Computed values

ZnHg3S2Se2 (Cmm2, no. 35) (-3% uniaxial strain along [100], other dimensions held) was studied in DFT-r2SCAN, where its average nearest-neighbor distance equals 2.444 Å, its shortest Zn nearest-neighbour distance equals 2.316 Å and its maximum distance from Zn to its first-shell neighbors equals 2.456 Å.
In experiments on Ar (P63/mmc), a = 3.76, c = 6.141 Å (hcp, below -189.40 C). hcp Ar (P63/mmc, no. 194) was studied in HSE06+D3 (remark: doubtful: two programs disagree under rVV10), where its average nearest-neighbor distance equals 3.915 Å, its cell parameter a equals 3.917 Å, its c-axis length equals 6.391 Å and its minimum distance from Ar to any other atom equals 3.915 Å.
InLaGeN2O2 (P3m1, no. 156) (on the lattice of LaYGeN2O2) was studied in DFT-r2SCAN, where its average nearest-neighbor distance equals 2.038 Å and its average distance from the In site to its 7 nearest neighbors equals 2.404 Å.
In2Cd4AsPN8 (Pm, no. 6) (on the lattice of Zn4In2AsPN8) was studied in DFT-HSE06, where its average nearest-neighbor distance equals 1.826 Å and its average distance from the Cd site to its 4 nearest neighbors equals 2.122 Å.
ZnFe4Ti (F-43m, no. 216) (+1.6% biaxial strain in the (110) plane, other dimensions held) was studied in DFT-PBEsol (remark: doubtful), where its average nearest-neighbor distance equals 2.465 Å, its shortest Fe nearest-neighbour distance equals 2.314 Å and its maximum distance from Fe to its first-shell neighbors equals 2.384 Å.
CuAs2O6 (P-1, no. 2) (on the lattice of CuV2O6) was studied in DFT-PBEsol, where its average nearest-neighbor distance equals 1.761 Å and its average distance from the As site to its 5 nearest neighbors equals 1.828 Å.
Pd5Co (Cmmm, no. 65) (spins up-up-down) was studied in DFT-PBEsol, where its average nearest-neighbor distance equals 2.668 Å.
MoWLu2 (P4mm, no. 99) (-3% biaxial strain in the (100) plane, other dimensions held) was studied in DFT-r2SCAN, where its average nearest-neighbor distance equals 2.806 Å, its shortest Lu nearest-neighbour distance equals 2.937 Å and its maximum distance from Lu to its first-shell neighbors equals 3.513 Å.
Sc3Al (P4/mmm) (on the lattice of Pu3Al) was studied in DFT-PBEsol, where its average nearest-neighbor distance equals 2.955 Å and its mean first-shell distance ⟨R⟩ for the Sc site equals 2.955 Å.
Zn5SeTe4 (I-4, no. 82) (on the lattice of Zn5STe4) was studied in DFT-HSE06, where its average nearest-neighbor distance equals 2.546 Å and its average distance from the Se site to its 4 nearest neighbors equals 2.469 Å.
Within DFT-PBEsol, CoPt2Ni8 (C2/m) (+1% biaxial strain in the (010) plane, other dimensions held) is found to have an average nearest-neighbor distance of 2.460 Å, a shortest Co nearest-neighbour distance of 2.462 Å and a maximum distance from Co to its first-shell neighbors of 2.515 Å.
Within DFT-HSE06, a nanosheet of Hf2S3Se is found to have an average nearest-neighbor distance of 2.556 Å, a thickness d from the bottommost to the topmost atom of 3.296 Å, a cell parameter a of 3.660 Å, a length of lattice vector b of 12.67 Å and an average distance from the Hf site to its 6 nearest neighbors of 2.569 Å.
Pd6AlTe (P4/mmm, no. 123) (on the lattice of ScPd6Te) was studied in DFT-r2SCAN, where its average nearest-neighbor distance equals 2.772 Å and its average distance from the Al site to its 12 nearest neighbors equals 2.778 Å.
Ga6AlN2As5 (Cm) (on the lattice of Ga6AlN2P5) was studied in DFT-r2SCAN, where its average nearest-neighbor distance equals 2.167 Å and its average distance from the As site to its 4 nearest neighbors equals 2.348 Å.
Within DFT-PBEsol, Co2Fe3 (P-3m1, no. 164) (-4.5% biaxial strain in the (0001) plane, other dimensions held) is found to have an average nearest-neighbor distance of 2.269 Å, a shortest Fe nearest-neighbour distance of 2.256 Å and a maximum distance from Fe to its first-shell neighbors of 2.727 Å.
Within DFT-r2SCAN, Ti2Ca2O5 (P4/mmm, no. 123) (on the lattice of Sr2Ti2O5) is found to have an average nearest-neighbor distance of 2.127 Å and a mean first-shell distance ⟨R⟩ for the Ca site of 2.745 Å.